First-principles data

## shandite In2Co3S2
r²SCAN results
mean Bader basin volume (Co): 12.0 Å³
mean Bader basin volume (In): 18.2 Å³
mean Bader basin volume (S): 19.3 Å³

## ReIr (P-6m2)
r²SCAN results
mean Bader basin volume (Re): 13.7 Å³
mean Bader basin volume (Ir): 15.0 Å³